Calculated properties

Within DD-PBE0, oxygen vacancy (V_O) in amorphous indium gallium zinc oxide with In:Ga:Zn = 5:1:6 (sample of 26 electron-trapping sites, Fermi energy at the conduction band edge) (remark: a learned potential made the glass; not checked against measurements) is found to have a proportion of sites with a stable charge of 0 of 73 % and a proportion of sites with a stable charge of +2 of 27 %.